Computed values

compound & space group & functional & bulk modulus B [GPa] \\
\hline
Ca$_2$ZrVO$_6$ & C2/m, No. 12 & r²SCAN+U & 177 \\
YMg$_{11}$Pt & C2/m, No. 12 & DFT-r2SCAN & 49 \\
ScZrFeNi & P4mm, No. 99 & DFT-r2SCAN & 109 \\
MnPdPtAl & F-43m & DFT-r2SCAN & 173 \\
Sr2IrNbO6 & P21/m & DFT-r2SCAN & 186 \\
Ba$_2$ZnBiP & P2$_1$/m, No. 11 & r²SCAN+rVV10 & 32 \\
BaAgNbS4 & P21/m & r²SCAN+rVV10 & 31 \\
Ba$_4$PtZn$_3$ & Pmm2, No. 25 & DFT-r2SCAN & 22 \\